Calculated properties

Ba4Ta2O9 in P63/m; HSE06 with spin-orbit coupling where it matters, over all directions; m$_e$*: 0.96 m₀
Sn6GeO8 in F-43m; HSE06 with spin-orbit coupling where it matters, over all directions; m$_e$*: 0.49 m₀
NaTbSe$_2$ in I4$_1$/amd; DFT-r2SCAN; m$_e$*: 0.37 m₀
SrSc$_2$S$_4$ in Pnma; r²SCAN, without spin-orbit coupling, over all directions; m$_e$*: 0.67 m₀
ilmenite CdTiO3 in R-3; HSE06 with spin-orbit coupling where it matters, over all directions; m$_e$*: 2.01 m₀
Pb$_4$GeTe$_5$ in R$\bar{3}$m; r²SCAN, over all directions; m$_e$*: 0.24 m₀
Mg$_5$ZnO$_6$ in C2/m; HSE06 with spin-orbit coupling where it matters, over all directions; m$_e$*: 0.35 m₀
CaB$_2$C$_6$ in Amm2; r²SCAN, without spin-orbit coupling, over all directions; m$_e$*: 0.23 m₀
BiCo$_8$O$_4$(PO$_4$)$_3$F$_4$ in P1; r²SCAN+U, without spin-orbit coupling, over all directions; m$_e$*: 1.35 m₀
beta-Sr2SiO4 in P21/c; r²SCAN+rVV10; m$_e$*: 0.45 m₀
MgZnSnO$_4$ in Imma; HSE06 with spin-orbit coupling where it matters, over all directions; m$_e$*: 0.30 m₀
wolframite-type scandium tantalate in P2/c; r²SCAN+rVV10, without spin-orbit coupling, over all directions; m$_e$*: 2.33 m₀
SrLuCuS$_3$ in Cmcm; r²SCAN, without spin-orbit coupling, over all directions; m$_e$*: 0.59 m₀
pseudobrookite-type aluminum titanate; HSE06 with spin-orbit coupling where it matters, over all directions; m$_e$*: 2.70 m₀
NaTlS3 in Cm; r²SCAN+rVV10, without spin-orbit coupling, over all directions; m$_e$*: 0.41 m₀
LiTaF$_6$ (lithium hexafluorotantalate) in R$\bar{3}$; r²SCAN+rVV10; m$_e$*: 17.44 m₀
Tl$_2$PbW$_2$O$_8$ in R$\bar{3}$m; r²SCAN+rVV10; m$_e$*: 1.14 m₀
double perovskite Sr$_2$YSbO$_6$; HSE06 with spin-orbit coupling where it matters, over all directions; m$_e$*: 0.42 m₀
KNd$_2$AgS$_4$ in Cmcm; r²SCAN+rVV10, without spin-orbit coupling, over all directions; m$_e$*: 0.75 m₀
delafossite cuprous aluminate in R$\bar{3}$m; r²SCAN+rVV10; m$_e$*: 0.75 m₀
zinc aluminate spinel in Fd$\bar{3}$m; r²SCAN+rVV10; m$_e$*: 0.38 m₀
BeAl$_2$SiN$_4$ in I$\bar{4}$2m; HSE06 with spin-orbit coupling where it matters, over all directions; m$_e$*: 0.37 m₀
monoclinic strontium aluminate; r²SCAN, without spin-orbit coupling, over all directions; m$_e$*: 0.44 m₀
ordered Ga$_{0.5}$Al$_{0.5}$N in P3m1; HSE06 with spin-orbit coupling where it matters, over all directions; m$_e$*: 0.26 m₀